r2SCAN gives AgZn2AlTe4 in I-42m a c13 of 40.06 GPa, a c33 of 66.45 GPa, a c44 of 28.72 GPa, a Poisson's ratio ν_H in the Hill approximation of 0.310, a v_L (polycrystal) of 3.764 km/s and a v_t (polycrystal) of 1.976 km/s.